{"formula": "Cu(111) (clean) vs. a-Ta2O5 (4.7 OH nm⁻²)", "case": "initial uptake of HfCl4 after the inhibitor (dimethylamino)trimethylsilane (100 Pa; a layer with a one-molecule gap in each cell wherever it stays), under 10 Pa of precursor", "xc": "transition-state theory on r2SCAN+rVV10 (no better than guessing on published processes)", "remark": "this method missed its lab check on sticking probabilities; first steps on ideal surfaces, not a film's selectivity; one patch of a glass that a learned potential made; the limits are for a further step that takes 1 s or no time; the slab has a lower form; this approach missed its lab check on selectivity", "minimum log10 ratio of the uptake rate on Cu(111) to that on Ta2O5 at 150 °C": 3.2, "log10(uptake rate on Cu(111) / uptake rate on Ta2O5) at 150 °C, upper limit": 6.2}